DFT results

Q: What does r²SCAN+SOC give for Cd substituting for Ca (18-fold site) in Ca3Pt4Zn7 (space group P-1) (1 in 6)?
A: The electronic DOS in a window of about ±0.4 eV centered on the Fermi energy is 0.365 states/eV per atom.

Task: estimate the PBEsol result for the Ni-Fe compound NiFe (space group P2/m).
Answer: net spin moment 1.6 Bohr magnetons per atom
In experiments on Fe0.5Ni0.5 (alloy, Fm-3m), the saturation moment per atom is 1.56 μB (single crystal, 300 K, disordered, volume magnetization).

Task: estimate the LDA result for a 2D form of CaS2O6.
Answer: E_vac − E_CBM 2.3 eV

Q: What does PBEsol give for a neutral Sb vacancy (site 2 of 2) in Ga3PSb2 (space group P3m1) (24-atom cell)?
A: The electronic DOS in a window of about ±0.4 eV centered on the Fermi energy is 0.169 states/eV per atom.

Task: estimate the PBEsol result for the Hf-Ag-Pd-Cu compound Hf4AgPd3Cu4 (space group I4mm).
Answer: polycrystalline longitudinal sound velocity 4.381 km s⁻¹, isotropic aggregate VS 2.104 km s⁻¹ and Debye temperature from elastic wave velocities 280.8 K

Q: What does PBEsol give for the neutral point defect V(Ti) in Ca-Ti-Ir compound Ca2TiIr3 (space group P63/mmc) (36-atom cell, from the pure elements)?
A: The ΔEf is 3.4 eV.

Q: What does MS2 give for Ga substituting for V in α-V2O5 (space group Pmmn) (1 in 8) (remark: doubtful: it includes the strain energy of another functional's geometry)?
A: The substitutional energy is 5.3 eV.

Q: What does PBEsol+D3(BJ) give for the (100) surface of Ba-Au-Zn-Ga compound BaAuZnGa2 (space group I-4m2) (4.6 Å film)?
A: The electronic DOS in a window of about ±0.2 eV centered on the Fermi energy is 0.629 states/eV per atom.